According to r2SCAN, FeNi14As (No. 123) has a states at the Fermi level of 1.19 per eV per atom.
At the r2SCAN level, YNiZn11 (No. 12) shows a states at the Fermi level of 0.37 per eV per atom.
At the r2SCAN level, NiPdTe3 (Pm) shows a states at the Fermi level of 0.48 per eV per atom.
At the r2SCAN level, Nb2Mn3Ir (No. 12) shows a states at the Fermi level of 0.91 per eV per atom.
At the r2SCAN+U level, SrLaMnO4 (I4mm) shows a states at the Fermi level of 0.14 per eV per atom.
According to r2SCAN, Cu3Zn4Al (No. 12) has a states at the Fermi level of 0.18 per eV per atom.
According to r2SCAN+rVV10, La4SbAs2P (No. 10) has a states at the Fermi level of 0.033 per eV per atom.
According to r2SCAN, U4Tc7Si6 (No. 229) has a states at the Fermi level of 0.49 per eV per atom.
At the r2SCAN level, Ca2RhAl3 (No. 166) shows a states at the Fermi level of 0.45 per eV per atom.
According to r2SCAN, CaPd5Si (P4/mmm) has a states at the Fermi level of 0.23 per eV per atom.
According to r2SCAN, MoMn2P (No. 63) has a states at the Fermi level of 0.59 per eV per atom.
According to r2SCAN, Ca3NiCu2 (Pnma) has a states at the Fermi level of 0.54 per eV per atom.
According to r2SCAN, ZrCoNiGa (No. 216) has a states at the Fermi level of 0.18 per eV per atom.
According to r2SCAN, Sr2MnZn2As2O2 (No. 139) has a states at the Fermi level of 0.064 per eV per atom.
According to r2SCAN, Ti6CoAl2 (No. 189) has a states at the Fermi level of 1.01 per eV per atom.
According to r2SCAN, CaPdZn2Si (No. 44) has a states at the Fermi level of 0.46 per eV per atom.